compound & space group & case & functional & remark & result & lab value \\
\hline
LuSnZr & P4/nmm & - & r²SCAN & - & shear modulus 40 GPa; modulus of elasticity 104 GPa & - \\
AlNaTe$_2$ & I4/mcm & - & r²SCAN & - & V/N 29.4 Å³ per atom & - \\
HgS$_8$Sn$_7$ & Pmc2$_1$ & - & HSE & - & calculated energy gap 1.33 eV & - \\
Cs$_2$PtTe$_2$ & C2/m & (010) surface & r2SCAN+rVV10 & - & surface energy per unit area 0.42 J/m² & - \\
Be$_6$CdH$_{12}$ & R-3 & - & r2SCAN+rVV10 & - & ρ$_{calc}$ 1.60 g cm⁻³; E$_{coh}$ 2.78 eV/atom & - \\
CaGa$_4$O$_7$ & C2/c & - & HSE & - & calculated energy gap 4.45 eV & - \\
Mo$_7$Nb & P4/mmm & (112) surface & r²SCAN & - & surface energy per unit area 2.99 J/m² & - \\
Ga$_{16}$GeO$_{40}$Sn$_7$ & Pmm2 & - & r2SCANh & - & ρ$_{calc}$ 5.95 g cm⁻³; E$_{hull}$ (compound itself excluded from the hull) 85 meV atom⁻¹ & - \\
Al$_8$Cl$_8$O$_7$ & P-1 & - & r2SCAN+rVV10 & - & B$_0$ 51 GPa & - \\
CN$_4$Sr$_4$ & Pnma & - & r2SCAN+rVV10 & - & B$_0$ 56 GPa & - \\
BrC$_2$HfNb$_9$P$_7$S & R3m & - & r2SCAN+D4 & - & ρ$_{calc}$ 6.82 g cm⁻³; E$_{hull}$ (compound itself excluded from the hull) 30 meV atom⁻¹; DOS(E$_F$) 0.23 per eV per atom & - \\
GePt$_2$Si & P2$_1$/c & - & r²SCAN & - & B$_0$ 169 GPa & - \\
O$_8$SeSi$_4$ & P1 & - & r²SCAN & - & net spin moment 0.00 μ_B/atom & - \\
BeO$_2$Zn & I-42d & - & r²SCAN & - & V/N 9.0 Å³ per atom & - \\
LiSr6La2V3O16 & P-1 & - & r2SCAN+U & the magnetic order is undecided & net spin moment 0.00 μ_B/atom & - \\
AlF$_8$LiMg$_2$ & P-42$_1$m & (110) surface & r²SCAN & - & E$_{ads}$ of CO (this calculation's functional) -0.75 eV & - \\
AlIr$_3$NbPd & C2/m & - & r²SCAN & - & shear modulus 138 GPa; modulus of elasticity 353 GPa & - \\
La & Fm-3m & - & GGA-PBEsol & - & ρ$_{calc}$ 6.69 g cm⁻³; E$_{hull}$ (compound itself excluded from the hull) 58 meV atom⁻¹; DOS(E$_F$) 1.70 per eV per atom & La (α, hexagonal, P63/mmc): density 6.19 g/cm³ (293 K) \\
Hf3CTe & Cmcm & - & r²SCAN & - & formation energy per atom -0.76 eV/atom & - \\
N$_6$Ta$_2$Zr$_3$ & R-3m & (0001) surface & r²SCAN & - & work function 6.37 eV & - \\
Cu2Mo4O13 & P-1 & (010) surface & r²SCAN & - & ionization potential 6.62 eV & - \\
Be$_4$O$_5$Sr & Pmn2$_1$ & - & r²SCAN & - & B$_0$ 123 GPa & - \\
Ta2Co2AlSb & I-42d & (101) surface, no spin & r2SCAN+rVV10 & - & surface energy per unit area 2.75 J/m² & - \\
AlCr$_2$LiO$_8$V$_2$ & Imm2 & - & r2SCAN+U & - & V/N 10.0 Å³ per atom & - \\
AsLiPtS$_2$ & P2$_1$ & (001) surface, against: InP & band alignment in G0W0 (on r2SCAN's bands) & about 0.8 eV more on a face of like energy & G0W0 conduction band offset relative to InP for the most stable surface 0.42 eV & - \\
C$_4$Li & R-3m & - & r2SCAN+rVV10 & - & V/N 7.3 Å³ per atom & - \\
As$_2$Mo$_2$O$_{12}$Sr & P2$_1$/c & - & r²SCAN & - & formation energy per atom -1.98 eV/atom & - \\
BiHf$_2$ & I4/mmm & O$_{\mathrm{i}}$ defect & r²SCAN & - & binding energy of a single interstitial O atom 5.52 eV; effective volume of one added oxygen atom 7.0 Å^3; change in total magnetic moment of the cell on adding one O atom -1.17 Bohr magnetons & - \\
NiO$_6$SiTe & P312 & - & HSE & - & V/N 10.1 Å³ per atom & - \\
O$_8$W$_2$Zr & C2 & - & r2SCAN+rVV10 & - & formation energy per atom -2.63 eV/atom & - \\
BiCuBr4 & P4122 & - & r²SCAN & - & V/N 31.3 Å³ per atom & - \\
CdF$_8$Y$_2$ & P2$_1$/c & - & r²SCAN & - & V/N 13.2 Å³ per atom & - \\